- TiN (100)/SrAs (10-10) Schottky contact: r2SCAN+rVV10 with HSE06 band edges (remark: this method failed a lab check: a barrier's change between two metals on one substrate) n-type Schottky barrier height -0.0859 eV, p-type Schottky barrier height 0.657 eV
- MgS/ZnS0.3125Se0.6875, pseudomorphic on GaAs(001): HSE06+SOC conduction band step from MgS to ZnS0.3125Se0.6875 -0.556 eV, valence band step from ZnS0.3125Se0.6875 to MgS -1.52 eV, calculated Eg(MgS) 4.53 eV, calculated Eg(ZnS0.3125Se0.6875) 2.45 eV
- LiTiAl6 [Fm-3m, cubic]: r²SCAN K0 95 GPa
- 2D heterostructure ZrS3/GaGeTe: r2SCAN+rVV10 with HSE06 band edges conduction band step from GaGeTe to ZrS3 -0.767 eV
- Pm-3m RbHgF3(110) on P42/mnm SnO2(100): r2SCAN+rVV10 with HSE06 band edges valence band step from SnO2 to RbHgF3 1.37 eV, conduction band step from SnO2 to RbHgF3 0.744 eV
- P63/mmc Ti3AlC2(0001) on I41/a AgTcO4(101): r2SCAN+rVV10 shortest nearest-neighbor distance across the interface 1.94 angstrom, interfacial dipole shift -0.0128 eV
- F-43m ScPtSb(100) on I4/mmm Sr2ZnN2(001), fit 2: r2SCAN+rVV10 work of separation 1.07 J/m^2, shortest nearest-neighbor distance across the interface 2.09 angstrom, interfacial dipole shift 2.27 eV
- Y4NiGe8 [Pmm2, orthorhombic]: r²SCAN theoretical density 6.28 g/cm³, energy above the convex hull of competing phases 16 meV/atom, atomisation energy per atom 4.71 eV per atom, total DOS at the Fermi energy 0.31 per eV per atom
- Ba2NF (10-14)/Ga2Se3 (010) interface: r2SCAN+rVV10 with HSE06 band edges valence band step from Ga2Se3 to Ba2NF 0.323 eV, conduction band step from Ga2Se3 to Ba2NF 0.106 eV
- Ga2AsP (001) [zincblende (100)]/MgTe (11-20) interface: r2SCAN+rVV10 with HSE06 band edges valence band step from MgTe to Ga2AsP 0.855 eV, conduction band step from MgTe to Ga2AsP -0.498 eV
- SrHfO3/SrHf0.5Sn0.5O3 on LaScO3(001): a dielectric-dependent hybrid+SOC (remark: this method failed a lab check: barrier for electrons) conduction band step from SrHfO3 to SrHf0.5Sn0.5O3 0.191 eV
- CoAl(110) on Sc2O3(110) (bixbyite structure): r2SCAN+rVV10 interface spacing 1.25 angstrom
- ThSe (100)/Dy2O3 (110) Schottky contact: r2SCAN+rVV10 with HSE06 band edges (remark: this method failed a lab check: a barrier's change between two metals on one substrate; 4f levels left out) n-type Schottky barrier height 0.946 eV, p-type Schottky barrier height 4.55 eV
- Pt (111)/Pd3B (010): r2SCAN+rVV10 work of separation 3.11 J/m^2, shortest nearest-neighbor distance across the interface 2.62 angstrom, work function difference (Pt minus Pd3B) 1.47 eV
- Rh (110)/CuGaS2 (110) Schottky contact: r2SCAN+rVV10 with HSE06 band edges (remark: this method failed a lab check: a barrier's change between two metals on one substrate) n-type Schottky barrier height 1.07 eV, p-type Schottky barrier height 1.12 eV
- Fm-3m SrF2(111) on P63/mmc MoS2(0001): r2SCAN+rVV10 work of separation 0.270 J/m^2, shortest nearest-neighbor distance across the interface 2.92 angstrom, interfacial dipole shift -0.0652 eV
- In0.8125Ga0.1875As/GaAs0.5Sb0.5, pseudomorphic on In0.625Al0.375As(001): HSE06+SOC calculated Eg(In0.8125Ga0.1875As) 0.412 eV
- Si (110)/ZnGeP2 (110): r2SCAN+rVV10 work of separation 2.80 J/m^2, shortest nearest-neighbor distance across the interface 2.25 angstrom, interfacial dipole shift 0.129 eV
- TaN (10-11) (P-6m2)/NiSi (011), coincidence cell 3: r2SCAN+rVV10 work of separation 3.85 J/m^2, shortest nearest-neighbor distance across the interface 1.90 angstrom, work function difference (TaN minus NiSi) -0.393 eV
- P-4m2 CdZnTe2(100) [zincblende (110)] on Pnma Bi2S3(100): r2SCAN+rVV10 work of separation 0.235 J/m^2, shortest nearest-neighbor distance across the interface 2.68 angstrom, interfacial dipole shift 0.104 eV
- PbTe (100)/BaTe (100) interface: r2SCAN+rVV10 with HSE06 band edges valence band step from BaTe to PbTe 0.604 eV, conduction band step from BaTe to PbTe -1.05 eV
- Ru5Si3 (010)/Si (110): r2SCAN+rVV10 shortest nearest-neighbor distance across the interface 2.32 angstrom, interfacial dipole shift -0.568 eV
- Zr5Si3 on In2AsP (001): r2SCAN with HSE06 band edges (remark: this method failed a lab check: a barrier's change between two contacts on one III–V crystal; this method failed a lab check: a barrier's change between two nitrides or other such compounds on Si or Ge) n-type Schottky barrier height -0.0168 eV, p-type Schottky barrier height 0.768 eV
- SrPd2 (110)/Rh2P (110): r2SCAN+rVV10 work of separation 2.84 J/m^2, shortest nearest-neighbor distance across the interface 2.16 angstrom, work function difference (SrPd2 minus Rh2P) -1.04 eV